Within transition-state theory on rev-vdW-DF2//r2SCAN+rVV10 (no better than guessing on published processes), the initial uptake of bis(ethylbenzene)molybdenum with no inhibitor on bare Mo(110) surface versus the bare amorphous Al2O3 surface (precursor pressure at the surface 10 Pa) (remark: this method missed its lab check on sticking probabilities; first steps on ideal surfaces, not a film's selectivity; one patch of a glass that a learned potential made; this approach missed its lab check on selectivity; uptake on Mo(110) may be too high; uptake on bare Al2O3 is rough) is found to have a log10 of the uptake rate on Mo(110) over that on bare Al2O3 (250 °C) of 6.9 and a log10 of the uptake rate on Mo(110) over that on bare Al2O3 (350 °C) of 7.1.